## gas-phase formation of Ga(CH3)2Cl and SiCl3CH3 from Ga(CH3)3 and SiCl4 via ligand exchange
ωB97M-V//ωB97X-D3(BJ) results
Eckart κ(T) for the highest transition state at T = 100 °C: 1
Eckart κ(T) for the highest transition state at T = 200 °C: 1
Eckart κ(T) for the highest transition state at T = 300 °C: 1
Eckart κ(T) for the highest transition state at T = 400 °C: 1